## rhombohedral ScSiSe3 (space group No. 148), (0001) plane strained biaxially by +3%
HSE06+D3 results
calculated E_g: 2.14 eV

## rhombohedral CdCrF6 (space group No. 148)
r2SCAN-L results
calculated E_g: 0.39 eV